{"compound": "amorphous oxide of In and Ga in the atomic ratio 1:2", "system": "Ga atom (bonded to 4 O; 2.94 Å from the defect) at interstitial H (charge -1; as a hydroxyl; nearest metals Ga at 2.4 Å, In at 2.5 Å, In at 2.8 Å, Ga at 2.9 Å and Ga at 3.0 Å)", "method": "r²SCAN", "remark": "such values missed their lab check; a learned potential made the glass; it may ionize in a larger cell; metals trap two of the electrons, and in HSE06 such forms are almost never as stable as charge +1", "⁷¹Ga quadrupolar coupling constant C_Q [MHz]": 10.4, "electric field gradient asymmetry parameter": 0.16}
{"compound": "reaction of adsorbed MoO2(NH2)Cl2 to form adsorbed MoO2(HCl)(NH)Cl at the molybdenum/nitrogen-terminated (001) face of beta-phase Mo2N", "method": "RPBE//rev-vdW-DF2", "remark": "this method puts whole depositions too far uphill", "reaction energy at infinite separation of the adsorbed species [eV]": 1.37}
{"compound": "isolated neutral B–S atom pair", "system": "lowest electronic state found, relative to the separate atoms", "method": "scalar-relativistic r2SCAN", "remark": "not checked against measurements", "V(r = 0.07 Å) [eV]": 10362.3, "V(r = 0.1 Å) [eV]": 6153.9, "V(r = 0.125 Å) [eV]": 4331.3, "V(r = 0.15 Å) [eV]": 3209.6, "V(r = 0.2 Å) [eV]": 1957.6, "V(r = 0.25 Å) [eV]": 1291.0}
{"compound": "gas-phase dissociative ionization e⁻ + Ta(O)Me → TaO + CH3⁺ + 2 e⁻", "method": "r2SCAN-D4//ωB97X-D3(BJ)", "remark": "not checked against measurements", "thermodynamic threshold energy at 0 K [eV]": 12.88}
{"compound": "gaseous W(iPr)F5", "system": "name: pentafluoro(isopropyl)tungsten", "method": "binary-encounter-Bethe (BEB) theory on Hartree-Fock orbitals with an ωB97M-V threshold", "remark": "not checked against measurements; Hartree-Fock's electronic state may differ from DFT's", "peak electron-impact TICS [Å²]": 15.0, "electron kinetic energy at the ionisation cross-section peak (E_peak) [eV]": 103}
{"compound": "*SiClOH → *SiOH + *Cl on t-MoSi2(112) (tetragonal phase, Si-terminated)", "method": "rev-vdW-DF2", "remark": "this method missed its lab check", "Ea from the adsorbed reactant [eV]": 0.35}
{"compound": "free-standing (001) slab of monoclinic (P21/c) HfO2 with 8 cation layers", "system": "with 2 × (O replaced by 2 F) on each face per 26 Å² cell", "method": "HSE06 on r2SCAN+rVV10 geometries", "remark": "not checked against measurements; the k-mesh can miss a band edge", "ionisation energy (mean of both faces) [eV]": 10.39, "depth of the conduction band minimum below the vacuum level, averaged over both faces [eV]": 4.64, "calculated VBM–CBM gap (counting any surface states) [eV]": 5.74}
{"compound": "gas-phase reaction AlH2Et → AlH3 + C2H4", "method": "ωB97M-V//PBE0-D3(BJ)", "remark": "not checked against measurements", "molar enthalpy of reaction, Δ_rH_m, at 298 K [kJ/mol]": 120.9, "Gibbs free energy of reaction at 298 K and 1 bar [kJ/mol]": 85, "Gibbs free energy of reaction at 500 K and 1 bar [kJ/mol]": 59, "Gibbs free energy of reaction at 700 K and 1 bar [kJ/mol]": 34}